Calculated properties

half-Heusler ZrIrSb | PBEsol | ε(0): 22.1
Si2Ge3C (space group Imm2, orthorhombic), shear strain of +0.75% between the [010] and [100] directions | HSE06 | total energy per atom referenced to zero strain: 0.180 meV/atom | shear stress: 0.431 GPa
ordered Mg0.25Cd0.5Hg0.25S (space group P3m1, trigonal) | r2SCAN | hole effective mass mh* harmonically averaged over directions: 0.380 m_0
FrCs4HBr4 (space group I4/m, tetragonal), +1.5% uniaxial strain parallel to [100] | DD-r2SCANH+SOC | computed band gap: 5.51 eV
Zr3S4Te2 (space group P3m1, trigonal), (0001) in-plane biaxial strain of -1% | LAK | computed band gap: 0.00 eV
cesium rubidium palladium chloride (CsRbPdCl4) (space group Pmmm, orthorhombic) | HSE06 (remark: without LO-TO splitting) | ω_max(Γ): 322 cm-1
tetragonal strontium hafnium oxide, +1.5% biaxial strain parallel to (110), zero out-of-plane strain | PET-OMat-S (machine-learned potential) | total energy per atom referenced to zero strain: 7.576 meV/atom | half-trace of the in-plane stress tensor (compression negative): 5.608 GPa
sodium bismuth hafnium oxide (NaBiHf2O6) (space group Imm2, orthorhombic) | AM05 | computed minimum direct band gap: 3.440 eV